Computed values

When TiNbRu4NiAl3 (Amm2) is calculated with GGA-PBEsol, the density is 8.314 g/cm3, the average nearest-neighbor distance ⟨dNN⟩ is 2.550 Å, the lattice parameter a is 3.082 Å, the lattice constant b is 4.240 Å, the c-axis lattice parameter is 20.93 Å and the mean Ni-site bond distance (CN = 14) is 2.779 Å. We ran GGA-PBEsol on In4Ga2P3As3 (Cm) (-0.75% uniaxial strain along [001]) and found that its atomic volume is 24.8 A^3/atom. We ran MACE-MPA-0 (machine-learned potential) on Ir4CoCu4Al7 (Cmm2) and found that its isotropic shear modulus μ (Hill approximation) is 68.95 GPa, its Young's modulus E in the Hill approximation is 183.5 GPa, its νH is 0.330, its longitudinal wave velocity of the polycrystalline aggregate is 5.272 km/s, its transverse sound velocity vt of the polycrystalline aggregate is 2.654 km/s and its elastic Debye temperature θD is 372.4 K. We ran BLYP on NiAl7 (P-6m2) (+0.75% biaxial strain in the (0001) plane) and found that its atomic volume is 16.9 A^3/atom. We ran PBEsol+SOC on MgLiBi (F-43m) and found that its νH is 0.298, its longitudinal wave velocity of the polycrystalline aggregate is 3.068 km/s, its transverse sound velocity vt of the polycrystalline aggregate is 1.646 km/s and its elastic Debye temperature θD is 192.7 K. We ran GGA-PBE on CsCu2Br3 (Cmcm) and found that its direction-averaged hole mass mh (harmonic mean) is 2.736 m₀. We ran r²SCAN on YScGa4N6 (Cm) (-0.8% biaxial strain in the (100) plane) and found that its electron effective mass m* is 0.55 m₀. We ran PET-OMat-S (machine-learned potential) on Co2Ni2GeSi3 (Pm) (-1% biaxial strain in the (001) plane) and found that its atomic volume is 12.2 A^3/atom. When CdCoAl4 (Pmma) is calculated with GGA-PBE, the density of states within about 0.4 eV of the Fermi energy is 0.350 states/eV per atom. When an atomically thin sheet of MoSTe is calculated with HSE06@PBE, the calculated Eg is 1.74 eV. When AuC6 (P6/mmm) is calculated with PET-OMAD-S (machine-learned potential) (remark: without LO-TO splitting), the highest Γ-point phonon frequency is 1571 cm^-1. When Rb6ClBr5 (C2/m) is calculated with GGA-PBEsol, the electron effective mass m* is 0.31 m₀. When chalcopyrite-type LiPN2 (-1.5% biaxial strain in the (001) plane) is calculated with GGA-PBE, the calculated min. direct gap is 4.619 eV. We ran rev-vdW-DF2 on WReSeTe3 (P3m1) and found that its density of states within about 0.2 eV of the Fermi energy is 0.541 states/eV per atom. We ran GGA-PBE on Nb2VCN2 (P-3m1) and found that its density is 7.414 g/cm3, its average nearest-neighbor distance ⟨dNN⟩ is 2.152 Å, its lattice parameter a is 3.085 Å, its c-axis lattice parameter is 7.519 Å and its mean Nb-site bond distance (CN = 6) is 2.211 Å. We ran CHGNet 0.3.0 (machine-learned potential) on ordered CoGe0.5Si0.5 (P21) (+0.5% uniaxial strain along [010]) and found that its atomic volume is 11.6 A^3/atom.